Calculated properties

With a collision-limit estimate on CCSD(T)//PBE0-D3(BJ), we obtain for the gas-phase reaction Ca(tfac)2 → Ca(tfac) + tfac (tfac: trifluoroacetylacetonato) (remark: not checked against measurements) a maximum possible log10 k∞ at 200 °C, k∞ in s⁻¹ of -38.4, a maximum possible log10 k∞ at 300 °C, k∞ in s⁻¹ of -28.1 and a maximum possible log10 k∞ at 400 °C, k∞ in s⁻¹ of -20.8.

With r²SCAN, we obtain for TaN (P6̄m2) (WC-type structure, in hydrostatic tension) a separation of the tantalum–nitrogen neighbours most extended by the load under a mean linear strain of 10% of 2.445 Å.

With r2SCAN with half a core hole, we obtain for an O atom (neighbours Ga at 1.87 Å (which has 4 O), In at 2.07 Å (5 O), In at 2.13 Å (4 O); 3.26 Å from the defect) at an O vacancy (charge 0; the missing O was bonded to 2 In and 1 Ga; nearest metals In at 1.9 Å, In at 1.9 Å, Ga at 3.0 Å, In at 3.1 Å and Ga at 3.5 Å) in InGaZnO₄ in the amorphous state (broadening = 1 eV, energy calibrated to expt. ZnO peak) (remark: not checked against measurements; a learned potential made the glass) an O K-edge XANES peak height (absolute cross section, peak 1 of 3) of 0.91 Mb, a σ_abs at O K-edge peak 2 of 3 of 0.85 Mb and an O K-edge NEXAFS cross section at the 3rd of 3 maxima of 0.64 Mb.

Calculations on Cu dissolved in W (Im3̄m) with r²SCAN (remark: this method missed its lab check on differences between solutes) yield an equilibrium activation energy for diffusion by the vacancy mechanism, relative to its most stable site of 5.30 eV.